Calculations on an O atom (bonded to 1 In and 3 Zn; 3.20 Å from the defect) at interstitial H (charge +1; as a hydroxyl; nearest metals In at 2.5 Å, Zn at 2.5 Å, Zn at 2.6 Å, Zn at 2.8 Å and Zn at 2.8 Å) in amorphous InZnO_x (In/Zn = 1/5) with r²SCAN (remark: not checked against measurements; a learned potential made the glass; includes a lasting rearrangement of the glass; without the cell's charged background, about 0.2 eV higher per unit of positive charge; with the core hole its sign may differ) yield an initial-state O 1s core-level binding energy shift relative to the O average in the defect-free film of 0.26 eV and an O 1s binding energy shift in the initial-state approximation, relative to the same atom without the defect of 0.68 eV. Calculations on an O atom (bonded to 1 In, 1 Ga and 1 Zn; 3.58 Å from the defect) at an O vacancy (charge +2; the missing O was bonded to 1 In, 1 Ga and 2 Zn; nearest metals Zn at 1.9 Å, Ga at 2.0 Å, Zn at 2.4 Å, In at 2.5 Å and Ga at 3.2 Å) in InGaZnO₄ in the amorphous state with r²SCAN (remark: not checked against measurements; a learned potential made the glass; without the cell's charged background, about 0.2 eV higher per unit of positive charge; with the core hole its sign may differ) yield an initial-state O 1s core-level binding energy shift relative to the O average in the defect-free film of -0.15 eV and an O 1s binding energy shift in the initial-state approximation, relative to the same atom without the defect of 0.00 eV.